Crystal	Symmetry	Method	Result
Au1 Sb1 Sn1	F-43m, cubic	DFT-LDA	mean Fermi velocity 7.021 10⁵ m/s; shear modulus (Hill average) 11.63 GPa; Young's modulus (Hill average) 33.39 GPa; elastic constant C11 120.1 GPa; elastic constant C12 68.87 GPa; elastic constant C44 6.42 GPa
Cu1 Eu1 Ir1 Zn1	R3m, rhombohedral	r²SCAN	net magnetic moment 1.75 μB per atom